Computed values

We ran r2SCAN on Sc8As3P3S (space group R-3m) and found that its interband ε2 averaged over 800–2500 nm is 19.
We ran r2SCAN on Ti2CuSi4 (space group #63) and found that its interband ε2 averaged over 800–2500 nm is 35.